We ran r²SCAN on Ti3W4Si4N13 (space group P-3m1) and found that its width of the hyperbolic range of photon energy is 0.09 eV, its chroma C* is 7, its lightness L* is 61, its redness a* is 5, its yellowness b* is -5 and its least plasma energy over polarisations is 0.00 eV.